DFT results

r2SCAN run on Sn on the Si site at the Σ11 (113)[11̄0] symmetric tilt grain boundary in fluorite CoSi₂, solute coverage of one atom per 0.94 nm² (remark: not checked against measurements) finished: impurity segregation energy at the most favourable site with respect to a substitutional lattice site in bulk CoSi₂ (negative = exothermic) = -0.94 eV
r2SCAN run on substitution of Si by P at the coincidence interface formed by the Si-terminated (111) surface of CoSi₂ and the N-terminated (0001) surface of WC-type TaN, on the most open Si position, 1 solute per 0.86 nm², 7:12 surface-cell ratio, 10.9° in-plane rotation, TaN under -2.2% and -2.2% strain (remark: not checked against measurements; an idealized interface, with no sites tried inside the TaN; a lower structure may exist; the clean interface may be only metastable) finished: energy of the segregated solute minus that of the solute on a substitutional site in bulk CoSi₂ = 0.05 eV